DFT results

ordered ZnTe0.25Se0.75 in Pm-3m, No. 221 | SCAN (remark: doubtful: it includes the strain energy of another functional's geometry) | ΔE_f -0.34 eV atom⁻¹
BaCaGe4S10 in P1 | DFT-r2SCAN | ΔE_f -0.85 eV atom⁻¹
MgSiO3 in C2/m, No. 12 | AM05 (remark: doubtful: it includes the strain energy of another functional's geometry) | ΔE_f -2.73 eV atom⁻¹ [measured: MgSiO3 (enstatite, Pbca): formation enthalpy = -1548.9 kJ/mol (298 K)]
Pd7Sn in Fm-3m, No. 225 | DFT-HSE06 | ΔE_f -0.38 eV atom⁻¹
AlSe in C2/m, No. 12 | PET-OMAD-S (machine-learned potential) (remark: doubtful: it includes the strain energy of another functional's geometry) | ΔE_f -0.62 eV atom⁻¹
MgIn2S4 in P-42m | TM | ΔE_f -0.87 eV atom⁻¹
BaSrCuGe in R3m, No. 160 | PET-MAD-S 1.6 (machine-learned potential) | ΔE_f -0.44 eV atom⁻¹
CaMgGa3 in I-4m2, No. 119 | DFT-HSE06 | ΔE_f -0.40 eV atom⁻¹
La2Y2Pt2O in I4/mmm, No. 139 | SevenNet-l3i5 (machine-learned potential) | ΔE_f -1.50 eV atom⁻¹
NaCdAs in F-43m | DFT-PBEsol | ΔE_f -0.33 eV atom⁻¹
ZrIrCuAl in F-43m, No. 216 | DFT-r2SCAN | ΔE_f -0.70 eV atom⁻¹
TlInBi2S4 in R-3m, No. 166, superlattice period 2 + 2 | r2SCAN+rVV10+SOC | ΔE_f -0.44 eV atom⁻¹
ordered Ca0.5Sr2.5As2 in P-3m1, No. 164 | DFT-PBEsol | ΔE_f -1.10 eV atom⁻¹
PbSn4Te5 in R-3m, No. 166 | vdW-DF2 | ΔE_f -0.34 eV atom⁻¹
Ag2GeSiSe4 in Fmm2, No. 42 | DFT (LDA) | ΔE_f -0.17 eV atom⁻¹
A15 Mo3Ge in Pm-3n | DFT-HSE06 | ΔE_f -0.17 eV atom⁻¹ [measured: formation enthalpy = -21 kJ/mol]
Ba2MgS3 in P-3m1 | DFT-r2SCAN | ΔE_f -2.06 eV atom⁻¹
ZnAgCl3 in P-31m | DFT-r2SCAN | ΔE_f -1.03 eV atom⁻¹
AgCoP in F-43m, No. 216 | DFT-r2SCAN | ΔE_f 0.19 eV atom⁻¹
SrMg2Sn2 in I4/mmm, No. 139 | rev-vdW-DF2 | ΔE_f -0.40 eV atom⁻¹
Mg2ZnCdTe4 in I-4 | r2SCAN+D3(BJ) (remark: doubtful: it includes the strain energy of another functional's geometry) | ΔE_f -0.77 eV atom⁻¹
Mg4TaNbN6 in C2, No. 5 | DFT (LDA) | ΔE_f -1.36 eV atom⁻¹
Y2Rh2PbSi in Imma, No. 74 | SCAN+rVV10 (remark: doubtful: it includes the strain energy of another functional's geometry) | ΔE_f -0.89 eV atom⁻¹
FrKAg2Te2 in P-3m1 | DFT-HSE06 | ΔE_f -0.75 eV atom⁻¹
L21 MnFe2Si | vdW-DF-cx | ΔE_f -0.39 eV atom⁻¹
Cd3S2Te in P3m1, No. 156 | DFT-PBEsol | ΔE_f -0.51 eV atom⁻¹
Ga2AlBN4 in P3m1 | vdW-DF3-opt1 | ΔE_f -0.81 eV atom⁻¹
MgHg2Se2Te in Cmc21 | DFT-r2SCAN | ΔE_f -0.61 eV atom⁻¹
ScZrIn in I4mm | DFT-r2SCAN | ΔE_f -0.36 eV atom⁻¹
SrCu2Se2 in I4/mmm, No. 139 | DFT-HSE06 | ΔE_f -1.02 eV atom⁻¹
Al3BP3Sb in P3m1, No. 156 | DFT-PBEsol | ΔE_f -0.09 eV atom⁻¹
Ag2HgSiSTe3 in Cm, No. 8 | PBEsol+D3(BJ) | ΔE_f -0.08 eV atom⁻¹